According to DFT-r2SCAN, Ba2SrIrO6 (C2/m) has an enthalpy of formation of -2.33 eV/atom.
According to r²SCAN+SOC, HgZn4S2Te3 (Cm) has an electron effective mass of 0.11 m_0.
According to DFT-r2SCAN, a neutral Ag vacancy in Au5Ag4Zn4 (P-1) (26-atom cell) has an avg. 1NN radial relaxation around the defect (+ outward, − inward) of -0.074 angstrom and a maximum change in position of a host atom of 0.189 angstrom.
At the MACE-MPA-0+D3(BJ) (machine-learned potential) level, nickel incorporated on the tantalum sublattice in tantalum tetratelluride (C2/c) (1-in-6 replacement) (remark: doubtful: it relaxed to a cell whose proportions differ from the given one's by over 8%) shows a substitution energy of 2.22 eV.
According to HSEsol, a freestanding sheet of Ge4SSe3 has a computed largest gap near EF of 1.340 eV and a computed gap between the highest occupied and lowest unoccupied levels of 1.340 eV.
At the DFT-PBEsol level, a neutral Ga vacancy in Ca2LaGa6 (P-31m) (54-atom cell, from the pure elements) shows a defect formation enthalpy ΔHf of 1.84 eV.
According to N12-SX, the (010) surface of Mg2CdSe3 (Cc) (19.0 Å film) has an E_vac − E_VBM of 6.60 eV.
According to DFT (LDA), aluminum incorporated on the germanium sublattice in A15 Mo3Ge (x_Al = 25%) has a density of states within about 0.4 eV of the Fermi energy of 0.510 states/eV per atom.
At the MS-B86bl level, the (110) surface of MoNi2Al (P4/mmm) (3.8 Å film) shows an electron work function of 4.31 eV.
According to r²SCAN+rVV10, a neutral oxygen interstitial in SnGeSe2 (P21/c) (32-atom supercell, elemental reference states) has a defect formation enthalpy ΔHf of -1.24 eV.
At the PET-OMat-S (machine-learned potential) level, a neutral boron vacancy (site 1 of 2) in InB4Sb5 (Cm) (30-atom supercell, elemental reference states) (remark: doubtful) shows a defect formation enthalpy ΔHf of -0.50 eV.
According to DFT-r2SCAN, a neutral aluminum antisite on the silver site in Ta-Ag-Al compound Ta2AgAl3 (P63/mmc) (36-atom supercell, elemental reference states) has a defect formation enthalpy ΔHf of -0.20 eV.
At the DFT-HSE06 level, Pt7SbS8 (C2) (close pair) (remark: doubtful: it includes the strain energy of another functional's geometry) shows a pair binding energy (negative = bound) of -1.720 eV.
According to r²SCAN+SOC, a (010)-oriented surface of AcCN2F (P21/m) (film thickness 10.3 Å) has an electron affinity (EA) of 0.82 eV.
At the DFT-r2SCAN level, yttrium incorporated on the hafnium sublattice (12-fold site) in hafnium telluride Hf5Te4 (I4/m) (x_Y = 10%) shows a density of states within about 0.4 eV of the Fermi energy of 0.588 states/eV per atom.
According to DFT-r2SCAN, the yttrium tantalum niobium oxide Y5TaNbO12 (C2) has an enthalpy of formation of -3.67 eV/atom.
At the SevenNet-0 (machine-learned potential) level, a neutral fluorine vacancy (site 3 of 4) in InNH5OF4 (P-1) (24-atom supercell, elemental reference states) shows a defect formation enthalpy ΔHf of 3.39 eV.
According to SevenNet-0 (machine-learned potential), Mg2SeTe (P4/mmm) has a bulk modulus K of 53 GPa.
According to BEEF-vdW, a neutral native arsenic interstitial in iron zirconium arsenide FeZrAs2 (P4/nmm) (32-atom supercell, elemental reference states) (remark: doubtful: it includes the strain energy of another functional's geometry) has a defect formation enthalpy ΔHf of 4.95 eV.
According to HISS, W3ReSe4Te4 (Imm2) has a density of states within about 0.4 eV of the Fermi energy of 0.168 states/eV per atom.
According to SCAN+rVV10, the Ti-Mn-Cu compound Ti8MnCu3 (P4/mmm) has a density of states within about 0.4 eV of the Fermi energy of 0.916 states/eV per atom.
At the DFT-HSE06 level, a neutral lanthanum vacancy (14-fold site) in La-Rh compound La3Rh2 (R-3) (30-atom simulation cell) shows a density of states within about 0.4 eV of the Fermi energy of 0.576 states/eV per atom.
According to DFT-PBEsol, Cs2CoSeSF (P3m1) has an alloy formation enthalpy from the P-3m1 parent compounds Cs2CoS2F and Cs2CoSe2F of 2.718 meV per atom.
According to DFT-HSE06, Mg2Cd2Zn4Te5Se3 (Pm) has an average distance between Te and its 4 nearest neighbours of 2.717 angstrom and an average distance between Se and its 4 nearest neighbours of 2.592 angstrom.